Crystal, System, Method, Remark, Result
rhombohedral PdCoO2 (01-12) deposited on orthorhombic Zn2SnO4 (100) [spinel (110)], -, r²SCAN+rVV10 with HSE06 band edges, this method failed a lab check: a barrier's change between two metals on one substrate, n-SBH 0.49 eV; p-SBH 2.32 eV
tetragonal FeNi (001) deposited on HfO2 (010) (Pbca), -, r²SCAN+rVV10 with HSE06 band edges, this method failed a lab check: a barrier's change between two metals on one substrate, n-SBH 0.75 eV; p-SBH 5.26 eV
hexagonal Pr (0001) deposited on tetragonal HfSiO4 (101), -, r²SCAN+rVV10 with HSE06 band edges, this method failed a lab check: a barrier's change between two metals on one substrate; 4f levels left out, n-SBH 2.51 eV; p-SBH 4.78 eV
P63/mmc Zr3Al3C5(0001) on Pnma SrIn2O4(100), -, r²SCAN+rVV10 with HSE06 band edges, this method failed a lab check: a barrier's change between two metals on one substrate, n-SBH -0.34 eV; p-SBH 3.82 eV
hexagonal Cd (0001) deposited on cubic ZrO2 (111), -, r²SCAN+rVV10 with HSE06 band edges, this method failed a lab check: a barrier's change between two metals on one substrate, n-SBH 0.77 eV; p-SBH 4.23 eV
"Si (110)/NiSi2 interface, with interfacial Bi", -, r²SCAN with HSE06 band edges, this method failed its lab check, n-SBH 0.33 eV; p-SBH 0.79 eV
KBr (110)/Al (111) interface, -, r²SCAN+rVV10 with HSE06 band edges, -, n-SBH 2.04 eV
Sc3CoC4 on InGaP2(110), -, r²SCAN with HSE06 band edges, this method failed its lab check, n-SBH 0.74 eV; p-SBH 1.00 eV
hexagonal Ti2AlC (0001) deposited on rhombohedral Ga2O3 (01-12), -, r²SCAN+rVV10 with HSE06 band edges, this method failed a lab check: a barrier's change between two metals on one substrate, n-SBH 0.24 eV; p-SBH 4.40 eV
La5Si3 on CdSe(000-1), -, r²SCAN with HSE06 band edges, this method failed its lab check, n-SBH -0.72 eV; p-SBH 2.14 eV
BAs (001)/FeB4 interface, -, r²SCAN with HSE06 band edges, this method failed its lab check, n-SBH 1.17 eV; p-SBH 0.59 eV
amorphous Zr0.7Si0.3O1.45N0.36 on GaN, -, r²SCAN with hybrid band edges, a learned potential made the glass; this method failed a lab check: barrier for electrons, "conduction band offset (CBO, the insulator minus the semiconductor) 1.395 eV"
Cu(111) on Si3N4(10−10) (β-silicon nitride structure), -, r²SCAN+rVV10 with HSE06 band edges, -, n-SBH 3.76 eV
amorphous Si0.7Mg0.3O1.7 on SiGe, -, r²SCAN with hybrid band edges, a learned potential made the glass; this method failed its lab check, "conduction band offset (CBO, the insulator minus the semiconductor) 2.66 eV; valence band offset (VBO, barrier for holes from the semiconductor into the insulator) 4.903 eV"
KCl (110)/Cu3Au (111) interface, -, r²SCAN+rVV10 with HSE06 band edges, -, n-SBH 3.02 eV
F interstitial at the PtSi/Si0.5Ge0.5 interface with PtSi(110) ∥ Si0.5Ge0.5(111), 1.25 x 10^14 cm^-2, r2SCAN meta-GGA, another sort of site lies lower; the Fermi level reaches a band edge; a lone dopant may differ; an idealized interface; this method failed its lab check, "electron Schottky barrier height 0.65 eV; φ_B,p -0.06 eV"
Fm-3m TiN(100) on Pnma SrZrO3(010), -, r²SCAN+rVV10 with HSE06 band edges, this method failed a lab check: a barrier's change between two metals on one substrate, n-SBH 1.04 eV; p-SBH 4.26 eV
amorphous Ta0.7Dy0.3O2.2 on 4H-SiC, -, r²SCAN with hybrid band edges, a learned potential made the glass; this method failed a lab check: barrier for electrons; 4f levels left out, "conduction band offset (CBO, the insulator minus the semiconductor) 0.394 eV"
TiSi2 (001) (Cmcm) deposited on tetragonal ScVO4 (101), -, r²SCAN+rVV10 with HSE06 band edges, this method failed a lab check: a barrier's change between two metals on one substrate, n-SBH 0.28 eV; p-SBH 3.86 eV
I4/m Nb4N5(100) on Pnma SrZnO2(101), -, r²SCAN+rVV10 with HSE06 band edges, this method failed a lab check: a barrier's change between two metals on one substrate, n-SBH 0.59 eV; p-SBH 3.27 eV
ScNi2 on Si(110), -, r²SCAN with HSE06 band edges, this method failed its lab check, n-SBH 0.41 eV; p-SBH 0.71 eV
AlN (000-1)/Ta interface, -, r²SCAN with HSE06 band edges, this method failed its lab check, n-SBH 1.98 eV; p-SBH 3.63 eV
diamond (100)/ScPd interface, -, r²SCAN with HSE06 band edges, this method failed its lab check, n-SBH 4.33 eV; p-SBH 0.97 eV
InAlAs2 (001)/RhTe interface, -, r²SCAN with HSE06 band edges, this method failed its lab check, n-SBH 0.44 eV; p-SBH 0.92 eV
cubic Ir2P (111) deposited on tetragonal CaWO4 (101), -, r²SCAN+rVV10 with HSE06 band edges, this method failed a lab check: a barrier's change between two metals on one substrate, n-SBH 1.94 eV; p-SBH 3.64 eV
Fm-3m ThGe(100) on Fd-3m Si(100), -, r²SCAN+rVV10 with HSE06 band edges, this method failed a lab check: a barrier's change between two metals on one substrate, n-SBH 0.45 eV; p-SBH 0.67 eV
orthorhombic V6Si5 (010) deposited on tetragonal Na2HgO2 (001), -, r²SCAN+rVV10 with HSE06 band edges, this method failed a lab check: a barrier's change between two metals on one substrate, n-SBH 1.83 eV; p-SBH 0.96 eV
CoSi2 on Cd2SeTe(001), -, r²SCAN with HSE06 band edges, this method failed a lab check: a barrier's change between two contacts on one III–V crystal; this method failed a lab check: a barrier's change between two nitrides or other such compounds on Si or Ge, n-SBH 0.54 eV; p-SBH 0.55 eV
AlGaSb2 (110)/HfRu interface, -, r²SCAN with HSE06 band edges, this method failed its lab check, n-SBH 0.14 eV; p-SBH 0.70 eV
Fm-3m Th(111) on R-3m RbSmSe2(10-14), -, r²SCAN+rVV10 with HSE06 band edges, this method failed a lab check: a barrier's change between two metals on one substrate; 4f levels left out, n-SBH 0.26 eV; p-SBH 2.25 eV
CaO (001)/Cr (110) interface, -, r²SCAN+rVV10 with HSE06 band edges, -, n-SBH 2.01 eV
orthorhombic Ru2Si (001) deposited on cubic SrTiO3 (110), -, r²SCAN+rVV10 with HSE06 band edges, this method failed a lab check: a barrier's change between two metals on one substrate, n-SBH 0.29 eV; p-SBH 3.05 eV